First-principles data

PBEsol run on Nb2Cr2CN [P4mm], (110) surface plane, thickness t = 8.6 Å (remark: doubtful) finished: density of states within about 0.2 eV of the Fermi energy = 0.617 states/eV per atom
LDA run on WNbS2Se2 [P3m1], Sb dopant on a S site (next to 3 W), 1 of 8 replaced finished: density of states within about 0.4 eV of the Fermi energy = 0.491 states/eV per atom
PBEsol run on BN [F-43m], (110) surface, 8.9 Å film finished: ⟨dNN⟩ = 1.520 Å, height difference between the highest and lowest nuclei in the film = 7.645 Å, minimum interatomic distance = 1.454 Å
SevenNet-0 (machine-learned potential) run on lanthanum nickel borocarbide [I4/mmm] finished: E_form = -0.48 eV/atom
PBE run on half-Heusler titanium nickel tin, neutral antisite Sn on the Ti sublattice, 24-atom supercell, referenced to the pure elements finished: defect formation energy = 1.95 eV
PBE run on ordered Sn0.5Ge2.5N4 [R-3m], C dopant on a N site (next to 4 Ge), 1 of 16 replaced finished: energy of substitution = 2.55 eV
PBEsol run on InCu3O2 [R-3m], Cl substituting for O, 1 in 8 finished: energy of substitution = 1.17 eV
PET-OMat-S (machine-learned potential) run on cobalt antimony sulfide [P2_13], neutral Co vacancy, 24-atom supercell, referenced to the pure elements finished: defect formation energy = 1.92 eV